First-principles data

O substituting for N (site 3 of 5) in Ga5AlN5As in Cm (1 in 15) was studied in r2SCAN, where its N(E) within ~0.4 eV of EF equals 0.069 states/eV per atom.

Within AM05, the neutral V_Au defect in Au2Pd9Pt in P4/mmm, No. 123 (pure-element reservoirs, 24-atom supercell) (remark: doubtful: it includes the strain energy of another functional's geometry) is found to have a formation energy E_f of 2.12 eV.

Within r2SCAN+rVV10, Al5Ni4Nb in P4/mmm, No. 123 is found to have a V/N of 12.6 Å³ per atom.

The Au_Si defect in HgCu2SiS4 in Pmn21, No. 31 (sublattice concentration 1/4) was studied in r2SCAN, where its substitution energy equals 3.33 eV.